formula	space group	theory	electronic density of states at the Fermi level N(E<sub>F</sub>) [per eV per atom]
NiCa<sub>2</sub>O<sub>3</sub>Br	P4/nmm	r²SCAN+U+rVV10	0.15